Simulation summary

- Fe₄PtNi, thin film exposing the (110) face, about 8 Å thick (on the ordered crystal's own axes), with Co for the outermost Fe: r²SCAN net spin moment 1.8 μ_B/atom
- FeGa2Al6 [P-62m], (10-10) surface, 6.1 Å film: DFT-LDA net spin moment 0.1 μ_B/atom
- LaPdMnGe₂ [I4̄m2], (100) surface, 4.2 Å film: HISS net spin moment 0.8 μ_B/atom
- CrPdP [P6̄2m], (101̄0) surface, 16.4 Å film: r²SCAN net spin moment 1.1 μ_B/atom
- Co₃NiCu₁₀ [C2]: GGA-PBEsol net spin moment 0.3 μ_B/atom
- Pt2Ni [I41/amd], (001) surface, 11.4 Å film: r²SCAN net spin moment 0.6 μ_B/atom
- TiCoAl2 [R-3m]: WC net spin moment 0.3 μ_B/atom
- Zr₄FeCu₃ [P4/mmm]: HSE net spin moment 0.3 μ_B/atom